Computed values

| Crystal | Symmetry | Case | Method | Energy relative to the unstrained cell [meV/atom] | Mean in-plane stress, positive in tension [GPa] |
|---|---|---|---|---|---|
| ZrBr3 | P63/mcm | +1.6% biaxial strain in the (11-20) plane | r2SCAN+D3(BJ) | 2.382 | 0.831 |